Q: What does HSEsol give for a (110) slab of Sc2TiZn3 (P4/mmm) (slab thickness = 9.1 Å)?
A: The computed band gap is 0.0 eV.

Task: estimate the r2SCAN0 result for Tl2SnFCl5 (I4mm).
Answer: computed band gap 4.9 eV

Q: What does HSE06 give for a (11-20) slab of NaCuBrI (P3m1) (slab thickness = 4.3 Å)?
A: The computed band gap is 3.8 eV.

Task: estimate the rev-vdW-DF2 result for Sc2STe2 (Cm).
Answer: computed band gap 0.0 eV

Task: estimate the HSE06 result for Cs2TlCl5 (I4mm).
Answer: computed band gap 3.6 eV

Q: What does r2SCAN give for NaLi3PtO4 (Cm) (remark: doubtful: a missing or small moment may come from starting with too little spin, or none)?
A: The computed band gap is 0.0 eV.

Task: estimate the HSE06 result for the (110) surface of Ca4ZnAl (P4/mmm) (5.2 Å film).
Answer: computed band gap 0.0 eV

Q: What does SG4 give for a (010) slab of La8CuSn2 (P-1) (slab thickness = 12.9 Å)?
A: The computed band gap is 0.0 eV.

Q: What does HSE06 give for Ta3W5 (Im-3m)?
A: The computed band gap is 0.0 eV.

Task: estimate the sX-LDA result for the (100) surface of Ag2HgSI2 (Cmc21) (20.3 Å film).
Answer: computed band gap 2.3 eV

Task: estimate the HSEsol result for the (110) surface of NbPd2 (I4/mmm) (4.7 Å film).
Answer: computed band gap 0.0 eV

Q: What does HSEsol give for a (110) slab of TiV5Mn4 (P4/mmm) (slab thickness = 8.1 Å)?
A: The computed band gap is 0.0 eV.